| Formula | Symmetry | Functional | Imaginary part of the interband dielectric function at 0.5 eV | Imaginary part of the interband dielectric function at 0.75 eV | Imaginary part of the interband dielectric function at 1 eV | Imaginary part of the interband dielectric function at 1.25 eV | Imaginary part of the interband dielectric function at 1.5 eV | Imaginary part of the interband dielectric function at 2 eV |
|---|---|---|---|---|---|---|---|---|
| NbTe2 | R3m | r²SCAN+rVV10 | 4.1 | 7.9 | 7.9 | 8.8 | 7.1 | 7.7 |